When Ga₃AsN₂ (Cmc2₁, #36) is calculated with HSE06, the ΔE_mix vs. P63mc GaN and P63mc GaAs is 183.7 meV per atom.
When Ga₈As₇N (P3m1, #156) is calculated with HSE06 (remark: doubtful: it includes the strain energy of another functional's geometry), the ΔE_mix vs. P63mc GaN and P63mc GaAs is 103.5 meV per atom.
When Ga2AsN (Cm) is calculated with rev-vdW-DF2, the ΔE_mix vs. P63mc GaN and P63mc GaAs is 179.8 meV per atom.